Computed values

| Compound | Space group | Case | Theory | Remark | Result | experimental value |
|---|---|---|---|---|---|---|
| CoCuAl | F-43m | - | EAM (force field) | without LO-TO splitting | highest phonon wavenumber at q = 0 (without LO–TO splitting) 265 1/cm | - |
| In5PAs4 | R-3m | - | PET-OMAD-S (machine-learned potential) | - | modulus of rigidity (Hill average) 27.12 GPa; Young's modulus (Voigt–Reuss–Hill average) 71.79 GPa; stiffness matrix element C11 101.7 GPa; stiffness matrix element C12 41.82 GPa; stiffness matrix element C13 58.85 GPa; stiffness matrix element C33 87.33 GPa | - |
| C3Se8 | P-1 | - | r2SCAN+D3(BJ) | - | calculated direct band gap 1.411 eV | - |
| AlSbSiS | P3m1 | - | rev-vdW-DF2 | doubtful | m_h* (harmonic average over directions) 0.213 m0 | - |
| CoCu8 | I4/mmm | - | PET-OMat-S (machine-learned potential) | - | modulus of rigidity (Hill average) 52.86 GPa; Young's modulus (Voigt–Reuss–Hill average) 141.6 GPa; stiffness matrix element C11 235.1 GPa; stiffness matrix element C12 76.17 GPa; stiffness matrix element C13 129.2 GPa; stiffness matrix element C33 183.1 GPa | - |
| Cd3Zn2Se3TeS | Cm | - | r2SCAN | - | calculated direct band gap 0.852 eV | - |
| Pb2SeBr2 | R-3m | - | HLE17 | - | calculated VBM–CBM gap 2.26 eV | - |
| cubic Si3N4 | - | -1.6% [110] uniaxial strain | HSE06 | - | calculated direct band gap 4.656 eV; elastic strain energy 4.658 meV/atom; longitudinal stress in uniaxial tension (+) or compression (−) -11.33 GPa | unstrained Si3N4 (γ, spinel, Fd-3m): band gap = 5.05 eV (direct) |
| Tl2Rb2TeSe | C2/c | - | HSE06 | doubtful: it includes the strain energy of another functional's geometry | ΔE_f -0.68 eV/atom | - |
| Zn4Cu3 | I4/mmm | - | MS-B86bl | - | calculated VBM–CBM gap 0.00 eV | - |
| KLiNb2S6 | R3 | - | AK13 | - | calculated VBM–CBM gap 1.55 eV | - |
| hexagonal U3O8 | - | starting from the Amm2 structure | PBEsol+SOC | - | relative total energy (Cmmm phase taken as zero) -0.87 meV/atom | - |